## MgCo6Si4Ge2 [P3m1]
PBEsol results
remark: doubtful: the cell and its end members may not have kept one structure
energy of mixing from MgCo6Ge6 and MgCo6Si6 in the P6/mmm structure: 0.276 meV/atom

## MgCo6Si2Ge4 [P-6m2]
LDA results
remark: doubtful: it includes the strain energy of another functional's geometry
energy of mixing from MgCo6Ge6 and MgCo6Si6 in the P6/mmm structure: -0.677 meV/atom

## MgCo6Si5Ge [P-6m2]
RPBE results
remark: doubtful: it includes the strain energy of another functional's geometry
energy of mixing from MgCo6Ge6 and MgCo6Si6 in the P6/mmm structure: 14.02 meV/atom